Simulation summary

rev-vdW-DF2 run on Mo(acac)3 adsorbed on Mo(110) precovered with 11.4 Si per nm², 1.75 nm² cell, acac: acetylacetonate finished: net Bader charge on the adsorbate = -1.34 e, work function change on adsorption = -1.46 eV, highest harmonic wavenumber of the adsorbate = 3111 cm-1
transition-state theory with Eckart tunneling on ωB97M-V//ωB97X-D3(BJ) (ωB97X-V for some structures) run on the gas-phase reaction MoO2(acac)2 + SiH(NH2)3 → MoH(O)2(acac) + Si(NH2)3(OC(CH3)(CHC(O)(CH3))), second reactant: a molecular model of a hydride on nitride; surface modeled: silicon nitride; acac: acetylacetonate (remark: not checked against measurements; part of the path wasn't followed, so the barrier may be higher) finished: log10 of the reaction probability per collision (100 °C, high-pressure limit) = -21.3, log10 of the reaction probability per collision (200 °C, high-pressure limit) = -18.2, log10 of the reaction probability per collision (300 °C, high-pressure limit) = -16.2, log10 of the reaction probability per collision (400 °C, high-pressure limit) = -14.7
transition-state theory on r2SCAN+rVV10 run on methylated silica glass (SiCOH) with equal numbers of methyl groups and Si atoms (simulation cell Si22C22O33H66), reaction Si-O + H2S → Si-SH + H-O of one molecule with one Si-O bond, scission of a representative 1.62 Å bond, with 3 O and 1 C around the attacked silicon and 2 Si subtending 148° at the leaving oxygen (remark: not checked against measurements; the glass is a bond-switching model; may be several orders of magnitude too high; rough, as the saddle's unstable mode wasn't resolved; no tunnelling or back reaction) finished: log10 of the rate constant in s⁻¹ (once the molecule is beside the bond, 25 °C) = -24.7, log10 of the rate per bond in s⁻¹ (in equilibrium with the gas at 1 bar, 25 °C) = -25.7
ωB97M-V/SMD//B3LYP-D4 run on aqueous H2O2 etch step on an oxidized Ge nitride surface (cluster GeF3-NH2, Ge-N bond broken, O-O bond kept), 3 additional explicit water molecules, 1 M etchant, associative mechanism (remark: this method missed its lab check) finished: electronic energy of the fourth transition state relative to the separated reactants (Ge-O forms) = -94.9 kJ/mol, electronic energy of the fourth intermediate relative to the separated reactants (adduct) = -138.0 kJ/mol, electronic energy of the fifth transition state relative to the separated reactants (Ge-N breaks and H transfer) = -49.2 kJ/mol, electronic energy of the product complex relative to the separated reactants = -131.2 kJ/mol
rev-vdW-DF2 run on formation of adsorbed HN(CH3)2 from Al(N(CH3)2)* and H*, leaving Al*, on the Al-terminated NiAl(100) facet (remark: this method puts whole depositions too far uphill) finished: reaction energy (each species adsorbed separately) = 0.19 eV
HISS run on SiO2 on Si0.75Ge0.25(110) strained to the silicon lattice, Si dangling bond (backed by three Si, a centre of the Pb family) near the interface, 0.7 Å into the Si0.75Ge0.25 from interface 2, total charge 0, reaction: Si-H + HF → Si-F + H2 (remark: one path at one site in one model; an end point may not be fully relaxed; the path dips below its start; the products have a lower arrangement; not checked against measurements) finished: reaction energy (final less initial state) = 0.17 eV
CCSD(T)//ωB97X-D3(BJ) run on the gas-phase protolysis TaHI4 + H2 → TaH2I3 + HI (remark: the same calculation in ωB97M-V missed its lab check on transition metals' reaction enthalpies) finished: reaction enthalpy at 298 K = 126.4 kJ/mol
RPBE ΔSCF on r2SCAN+rVV10 geometries run on bare Ir(111), C atom (bonded to H and 2 C, and to Ir of the surface; C-C 1.45 to 1.50 Å, C-surface Ir 2.18 Å) of intact adsorbed Ir(acac)3, coverage 0.63 per nm² (remark: its lab check passed, but had no case like this) finished: core-level C 1s binding energy (from the Fermi level, calibrated to one measured line) = 283.82 eV
rev-vdW-DF2//r2SCAN+rVV10 run on hydroxylated HfO2(-111) of the monoclinic phase, with 2.3 terminal and 2.3 bridging OH groups per nm², reaction O-H* + O-AlMe2* → (O)2AlMe* + CH4 (later ligand exchange; following O-H* + AlMe3 → O-AlMe2* + CH4; the grafted Al is bonded to one O and one OH of the surface), computational cell spanning 1.31 nm^2 (remark: not checked against measurements) finished: reaction energy (to the separated products) = 0.22 eV, reaction energy (to the separated products, at the best site found) = 0.00 eV, reaction energy (to the adsorbed products, before desorption) = 0.07 eV, desorption energy of the gaseous product = 0.15 eV
rev-vdW-DF2 run on AlCl3* → AlCl2* + Cl* on Al-precovered Al/Rh-terminated RhAl(110) (15.8 Al/nm²), periodic surface cell of 1.01 square nanometres (remark: this method missed its lab check on clean surfaces' barriers; the surface itself rearranges) finished: activation barrier from the adsorbed reactant = 0.18 eV, energy of the transition state relative to the gas-phase reactant = -1.82 eV
HISS run on β-Ga2O3 (C2/m), complex of an Al atom occupying a Ga lattice site and a vacancy on the O sublattice, with the Ga site 6-coordinated by O (⟨d⟩ = 2.00 Å) and the O site 3-coordinated by Ga (⟨d⟩ = 1.87 Å), net spin moment 1 μ_B at q = +1, 0 μ_B at q = 0, q = +1 metastable (remark: one charge is never the lowest (negative U); the pair isn't bound at some charges) finished: mass-weighted displacement ΔQ between the charge states (+1/0) = 3.52 amu^½ Å, largest displacement of an atom between the charge states (+1/0) = 0.26 Å
r2SCAN on r2SCAN+rVV10 geometries run on adsorbate-free W (110) facet, reacted SOCl2 (split into S (on W), O (on W) and 2 × Cl (on W)), θ = 0.88 nm⁻² (remark: other products may be lower) finished: work function with the adsorbate = 4.67 eV